{"formula": "GaAlIn2Se6", "sg": "P1", "case": "at the lattice parameters of In2AlGaS6", "xc": "PBEsol", "hole effective mass mh* harmonically averaged over directions [mₑ]": 0.276}
{"formula": "Cu2ClI", "sg": "R-3m", "xc": "PBEsol", "remark": "doubtful", "density of states within about 0.2 eV of the Fermi energy [states/eV per atom]": 0.098}